Computed values

compound; system; method; remark; nuclear quadrupole coupling constant C_Q of ⁷¹Ga [MHz]; asymmetry parameter of the nuclear quadrupole interaction
amorphous InGaZnO4; "Ga atom (bonded to 4 O; 3.14 Å from the defect) at interstitial H (charge +1; as a hydroxyl; nearest metals In at 2.5 Å, In at 2.7 Å, Ga at 2.7 Å, Ga at 2.9 Å and In at 3.1 Å)"; DFT-r2SCAN; "such values missed their lab check; a learned potential made the glass"; 12.4; 0.83